| Crystal | Symmetry | Method | Remark | Result |
|---|---|---|---|---|
| La₂Pd₂Ga₃ intermetallic | C2/m | r2SCAN meta-GGA | metallic, and in good metals electrons carry most of the heat | B/G 3.18; P-wave velocity V_P 3.85 km/s; transverse acoustic velocity 1.81 km/s; average sound speed v_avg 2.04 km/s; Θ_D 221 K; κ_ph,min 0.55 W m⁻¹ K⁻¹ |
| rubidium potassium magnesium germanide RbK₃Mg₂Ge₂ | Pm | r2SCAN meta-GGA | - | E above hull 52 meV atom⁻¹; E_coh per atom 1.96 eV atom⁻¹; density ρ 2.29 g/cm3 |
| Ba₆SbP₂I₃ | C2/m | r2SCAN+rVV10 | - | first-neighbor distance r(Ba–P) 3.21 Å; first-neighbor distance r(Ba–Sb) 3.38 Å; first-neighbor distance r(Ba–I) 3.60 Å |
| C7H15B10CoS2 | P-1 | r2SCAN+rVV10 | - | E above hull 202 meV atom⁻¹; E_coh per atom 4.72 eV atom⁻¹; density ρ 1.56 g/cm3 |